crystal, symmetry, method, remark, result
Na3Nd3ZrSe8, R-3m, DFT-HSE06, 4f levels left out, theoretical least direct gap 2.12 eV
RbNaRuO3, C2/c, DFT-HSE06, -, theoretical least direct gap 2.36 eV; theoretical band gap with spin-orbit coupling 2.24 eV
MnTh2Se5, C2/c, DFT-HSE06, -, theoretical least direct gap 2.31 eV; theoretical band gap with spin-orbit coupling 1.76 eV
ordered KI0.2Br0.8, I4/mmm, DFT-HSE06, -, theoretical least direct gap 5.13 eV; theoretical band gap with spin-orbit coupling 4.79 eV; theoretical least direct gap with spin-orbit coupling 4.79 eV
C5H10BrN3O, P-1, DFT-HSE06, -, theoretical least direct gap 3.48 eV; theoretical band gap with spin-orbit coupling 3.48 eV
Ac2CuUS6, C2/m, DFT-HSE06, -, theoretical least direct gap 1.79 eV
BaGaGeH, P3m1, DFT-HSE06, -, theoretical least direct gap 0.87 eV; theoretical band gap with spin-orbit coupling 0.80 eV
YB5O9, P21/c, DFT-HSE06, -, theoretical least direct gap 7.44 eV; theoretical band gap with spin-orbit coupling 7.40 eV